Na2Li2TeSe3 (P3m1), at 1 GPa / HSE06 / theoretical electronic band gap: 0.85 eV
Co1 Fe2 Pt1 (P2/m, #10), on the lattice of Fe2CoNi / PBEsol / theoretical electronic band gap: 0.00 eV
Sb2 Se1 Te2, sheet / HSEsol (remark: doubtful: the step to a band edge, which was taken from another method's bands, may not hold here) / theoretical electronic band gap: 1.16 eV
Nb4 Se8 V1 (P63/mmc, #194) / HSE06 / theoretical electronic band gap: 0.00 eV
double perovskite MgPb2TeO6 (Fm-3m, #225) / PBEsol / theoretical electronic band gap: 2.17 eV
C1 Nb1 W1 (P3m1, #156), -0.5% uniaxial strain along [11-20] / r²SCAN / theoretical electronic band gap: 0.00 eV
Ge1 Hf4 Sn3 (P-43m, #215) / rSCAN (remark: doubtful: the gap is so narrow that the bands may be crossed or inverted) / theoretical electronic band gap: 0.14 eV
Cr3 Si1 (Fm-3m, #225), +1% biaxial strain in the (110) plane / PBEsol / theoretical electronic band gap: 0.00 eV [experiment: unstrained Cr3 Si1 (A15, Pm-3n): band gap 0 eV (metallic, no gap)]
Bi1 Tl1 (Pm-3m, #221), at 1.5 GPa / PBEsol / theoretical electronic band gap: 0.00 eV
ZrGe2SiO8 (Cmmm), +1.6% biaxial strain in the (001) plane / HSE06@PBE / theoretical electronic band gap: 3.96 eV
Ge1 O6 Si2 (C2, #5) / PBE0 / theoretical electronic band gap: 7.25 eV
Ag2 Au1 Nb1 O4 (P-6m2, #187) / AM05 / theoretical electronic band gap: 0.00 eV